DFT results

VW (space group P4/nmm) was studied in hybrid DFT (HSE06), where its ΔEf equals -0.07 eV/atom.